Calculated properties

LAK on r²SCAN geometries predicts that an In atom (bonded to 5 O; 2.06 Å from the defect) at an O vacancy (charge 0; the missing O was bonded to 3 In and 1 Ga; nearest metals In at 2.1 Å, In at 2.1 Å, Ga at 2.2 Å, In at 2.4 Å and In at 2.6 Å) in amorphous oxide with a metal composition of In:Ga:Zn = 3:1:1 (remark: such values missed their lab check, which had only other elements; a learned potential made the glass; it may ionize in a larger cell) has a quadrupole coupling constant C_Q of ¹¹⁵In of -199 MHz.
DFT-r2SCAN gives an In atom (bonded to 5 O at 2.12 to 2.28 Å) in amorphous In-Zn oxide (In:Zn = 5:1) (defect-free, quenched sample 1) (remark: such values missed their lab check, which had only other elements; a learned potential made the glass; the sign means little, as η is near 1) a quadrupole coupling constant C_Q of ¹¹⁵In of -186 MHz and a quadrupolar asymmetry of 0.94.
HSE06 on r²SCAN geometries gives an In atom (bonded to 5 O and 1 H; to 6 O without the defect; 1.98 Å from the defect) at an O vacancy holding one H (charge +1; as H on metal; the missing O was bonded to 3 In and 1 Zn; nearest metals Zn at 1.9 Å, In at 2.2 Å, In at 2.6 Å, In at 2.7 Å and Zn at 2.7 Å) in amorphous oxide of In and Zn in the atomic ratio 1:1 (remark: such values missed their lab check, which had only other elements; a learned potential made the glass) a quadrupole coupling constant C_Q of ¹¹⁵In of -118 MHz.
HSE06 on r²SCAN geometries gives an In atom (bonded to 6 O; 4.00 Å from the defect) at an O vacancy holding one H (charge -1; as H on metal; the missing O was bonded to 3 In and 1 Zn; nearest metals In at 1.8 Å, In at 2.0 Å, Zn at 2.1 Å, In at 3.2 Å and In at 3.4 Å) in amorphous oxide of In and Zn in the atomic ratio 2:1 (remark: such values missed their lab check, which had only other elements; a learned potential made the glass; it may ionize in a larger cell; metals trap two of the electrons, and in HSE06 such forms are almost never as stable as charge +1; includes a lasting rearrangement of the glass) a quadrupole coupling constant C_Q of ¹¹⁵In of -159 MHz.
LAK on r²SCAN geometries predicts that an In atom (bonded to 4 O and 1 H; to 5 O without the defect; 1.92 Å from the defect) at an O vacancy holding one H (charge +1; as H on metal; the missing O was bonded to 2 In and 1 Ga; nearest metals In at 2.0 Å, In at 2.2 Å, Ga at 2.9 Å, Ga at 3.1 Å and Zn at 3.2 Å) in amorphous InGaZnO4 of low density (5.53 g/cm³) (remark: such values missed their lab check, which had only other elements; a learned potential made the glass) has a quadrupole coupling constant C_Q of ¹¹⁵In of 235 MHz.
LAK on r²SCAN geometries gives an In atom (bonded to 7 O at 2.12 to 2.40 Å) in amorphous oxide of In and Ga in the atomic ratio 1:1 (non-defective cell, melt-quench realization 4) (remark: such values missed their lab check, which had only other elements; a learned potential made the glass) a quadrupole coupling constant C_Q of ¹¹⁵In of -186 MHz.
HSE06 on r²SCAN geometries predicts that an In atom (bonded to 5 O; to 4 O without the defect; 3.37 Å from the defect) at an O vacancy (charge +2; the missing O was bonded to 3 In and 1 Zn; nearest metals In at 2.4 Å, Zn at 2.5 Å, In at 2.6 Å, In at 2.6 Å and In at 3.4 Å) in amorphous In-Ga-Zn oxide (In:Ga:Zn = 2:1:1) (remark: such values missed their lab check, which had only other elements; a learned potential made the glass; the sign means little, as η is near 1) has a quadrupole coupling constant C_Q of ¹¹⁵In of -331 MHz.
DFT-r2SCAN predicts that an In atom (bonded to 6 O; 3.70 Å from the defect) at an O vacancy (charge +2; the missing O was bonded to 3 In; nearest metals In at 2.2 Å, In at 2.3 Å, In at 2.3 Å, In at 3.6 Å and In at 3.6 Å) in amorphous oxide of In and Ga in the atomic ratio 3:1 (remark: such values missed their lab check, which had only other elements; a learned potential made the glass) has a quadrupole coupling constant C_Q of ¹¹⁵In of 181 MHz and a quadrupolar asymmetry of 0.77.
r²SCAN with semicore states gives an In atom (bonded to 6 O at 2.05 to 2.30 Å) in amorphous oxide with a metal composition of In:Ga:Zn = 3:1:2 (non-defective cell, melt-quench realization 2) (remark: such values missed their lab check, which had only other elements; a learned potential made the glass) a quadrupole coupling constant C_Q of ¹¹⁵In of -248 MHz.
HSE06 on r²SCAN geometries gives an In atom (bonded to 6 O at 2.12 to 2.30 Å) in amorphous oxide with a metal composition of In:Ga:Zn = 2:1:3 (non-defective cell, melt-quench realization 1) (remark: such values missed their lab check, which had only other elements; a learned potential made the glass) a quadrupole coupling constant C_Q of ¹¹⁵In of 125 MHz.
r²SCAN with semicore states gives an In atom (bonded to 6 O at 2.13 to 2.34 Å) in amorphous oxide of In and Zn in the atomic ratio 1:2 (non-defective cell, melt-quench realization 1) (remark: such values missed their lab check, which had only other elements; a learned potential made the glass) a quadrupole coupling constant C_Q of ¹¹⁵In of -84 MHz.
DFT-r2SCAN gives an In atom (bonded to 5 O at 2.06 to 2.29 Å) in amorphous oxide with a metal composition of In:Ga:Zn = 4:2:3 (non-defective cell, melt-quench realization 5) (remark: such values missed their lab check, which had only other elements; a learned potential made the glass) a quadrupole coupling constant C_Q of ¹¹⁵In of -105 MHz and a quadrupolar asymmetry of 0.21.
LAK on r²SCAN geometries gives an In atom (bonded to 6 O; 3.86 Å from the defect) at interstitial H (charge -1; as H on metal; nearest metals Zn at 1.7 Å, Zn at 1.7 Å, Zn at 2.6 Å, In at 3.0 Å and Zn at 3.1 Å) in amorphous oxide of In and Zn in the atomic ratio 1:3 (remark: such values missed their lab check, which had only other elements; a learned potential made the glass; usually not the lowest form at this charge; includes a lasting rearrangement of the glass) a quadrupole coupling constant C_Q of ¹¹⁵In of 250 MHz.
LAK on r²SCAN geometries gives an In atom (bonded to 6 O; to 5 O without the defect; 3.45 Å from the defect) at an O vacancy holding one H (charge -1; as H on metal; the missing O was bonded to 3 In; nearest metals In at 1.8 Å, In at 1.9 Å, In at 2.2 Å, In at 3.5 Å and In at 3.5 Å) in amorphous In2O3 (a-In2O3) (remark: such values missed their lab check, which had only other elements; a learned potential made the glass; it may ionize in a larger cell; metals trap two of the electrons, and in HSE06 such forms are almost never as stable as charge +1) a quadrupole coupling constant C_Q of ¹¹⁵In of -226 MHz.
DFT-r2SCAN predicts that an In atom (bonded to 6 O; 2.71 Å from the defect) at interstitial H (charge +1; as a hydroxyl; nearest metals Zn at 2.2 Å, Zn at 2.4 Å, Zn at 2.5 Å, Ga at 2.5 Å and In at 2.7 Å) in amorphous oxide with a metal composition of In:Ga:Zn = 1:1:2 (remark: such values missed their lab check, which had only other elements; a learned potential made the glass) has a quadrupole coupling constant C_Q of ¹¹⁵In of 205 MHz and a quadrupolar asymmetry of 0.44.
DFT-r2SCAN gives an In atom (bonded to 6 O at 2.13 to 2.43 Å) in amorphous oxide with a metal composition of In:Ga:Zn = 10:1:1 (non-defective cell, melt-quench realization 2) (remark: such values missed their lab check, which had only other elements; a learned potential made the glass) a quadrupole coupling constant C_Q of ¹¹⁵In of 216 MHz and a quadrupolar asymmetry of 0.14.
LAK on r²SCAN geometries predicts that an In atom (bonded to 5 O at 2.05 to 2.28 Å) in amorphous oxide with a metal composition of In:Ga:Zn = 2:3:1 (non-defective cell, melt-quench realization 2) (remark: such values missed their lab check, which had only other elements; a learned potential made the glass) has a quadrupole coupling constant C_Q of ¹¹⁵In of -203 MHz.
HSE06 on r²SCAN geometries gives an In atom (bonded to 6 O; to 5 O without the defect; 3.76 Å from the defect) at an O vacancy (charge 0; the missing O was bonded to 1 In, 1 Ga and 1 Zn; nearest metals Ga at 1.5 Å, Zn at 1.7 Å, In at 2.4 Å, Zn at 3.2 Å and In at 3.7 Å) in amorphous oxide with a metal composition of In:Ga:Zn = 5:1:6 (remark: such values missed their lab check, which had only other elements; a learned potential made the glass) a quadrupole coupling constant C_Q of ¹¹⁵In of 322 MHz.
r²SCAN with semicore states predicts that an In atom (bonded to 6 O at 2.12 to 2.58 Å) in amorphous oxide with a metal composition of In:Ga:Zn = 5:1:3 (non-defective cell, melt-quench realization 3) (remark: such values missed their lab check, which had only other elements; a learned potential made the glass) has a quadrupole coupling constant C_Q of ¹¹⁵In of 191 MHz.
HSE06 on r²SCAN geometries gives an In atom (bonded to 5 O; 3.14 Å from the defect) at interstitial H (charge -1; as a hydroxyl; nearest metals Ga at 2.4 Å, Zn at 2.7 Å, Ga at 2.9 Å, In at 3.1 Å and In at 3.2 Å) in amorphous In-Ga-Zn oxide (In:Ga:Zn = 1:3:2) (remark: such values missed their lab check, which had only other elements; a learned potential made the glass; metals trap two of the electrons, and in HSE06 such forms are almost never as stable as charge +1; includes a lasting rearrangement of the glass) a quadrupole coupling constant C_Q of ¹¹⁵In of -300 MHz.
DFT-r2SCAN gives an In atom (bonded to 6 O; to 5 O without the defect; 2.94 Å from the defect) at interstitial H (charge -1; as a hydroxyl; nearest metals In at 2.6 Å, Ga at 2.7 Å, In at 2.8 Å, In at 2.9 Å and In at 2.9 Å) in amorphous oxide with a metal composition of In:Ga:Zn = 2:2:1 (remark: such values missed their lab check, which had only other elements; a learned potential made the glass; the structure isn't a minimum in HSE06; metals trap two of the electrons, and in HSE06 such forms are almost never as stable as charge +1; includes a lasting rearrangement of the glass; the sign means little, as η is near 1) a quadrupole coupling constant C_Q of ¹¹⁵In of 178 MHz and a quadrupolar asymmetry of 0.97.